Simulation summary

o-HfO2 (Pca2_1, no. 29), pair made of hafnium-site scandium and hafnium-site scandium; r²SCAN (remark: the host may rearrange around Sc_Hf–Sc_Hf(+1); the host may rearrange around Sc_Hf(+1)); E_bind for (Sc_Hf–Sc_Hf)^+ formed from Sc_Hf^0 + Sc_Hf^+ (energy cost of separating the pair) 0.63 eV